Calculated properties

RuSi (space group Pm-3m), dissolved Sn, rich limits set by the pure elements or spontaneous vacancies, ignoring other compounds; optB86b-vdW on r²SCAN geometries (remark: not checked against measurements); equilibrium activation energy for diffusion by the interstitial mechanism, relative to its most stable site (Ru-rich limit) 9.08 eV; equilibrium activation energy for diffusion by the interstitial mechanism, relative to its most stable site (Si-rich limit) 8.48 eV
ZrB₂ (space group P6/mmm), Pd in solid solution, chemical potentials bounded by the elemental phases or spontaneous vacancy formation, competing compounds not considered; optB86b-vdW on r²SCAN geometries (remark: not checked against measurements; may not be converged with the cell's size; this route is in doubt); equilibrium activation energy for diffusion by the interstitial mechanism, relative to its most stable site (Zr-rich limit) 8.43 eV; equilibrium activation energy for diffusion by the interstitial mechanism, relative to its most stable site (B-rich limit) 8.97 eV
MoN (space group Pnma), dissolved Ir, rich limits set by the pure elements or spontaneous vacancies, ignoring other compounds; optB86b-vdW on r²SCAN geometries (remark: not checked against measurements; the perfect host can distort, which makes this less sure; this route is in doubt); equilibrium activation energy for diffusion by the interstitial mechanism, relative to its most stable site (Mo-rich limit) 7.01 eV; equilibrium activation energy for diffusion by the interstitial mechanism, relative to its most stable site (N-rich limit) 8.09 eV
WN (space group Pm-3m), dissolved Y, rich limits set by the pure elements or spontaneous vacancies, ignoring other compounds; PBEsol on r²SCAN geometries (remark: not checked against measurements); equilibrium activation energy for diffusion by the interstitial mechanism, relative to its most stable site (W-rich limit) 6.60 eV; equilibrium activation energy for diffusion by the interstitial mechanism, relative to its most stable site (N-rich limit) 6.60 eV